First-principles data

formula, system, method, Ta–As distance to the 4 nearest As neighbors [Å]
ZB InAs, "Ta_In, charge state +2", DFT-r2SCAN, 2.49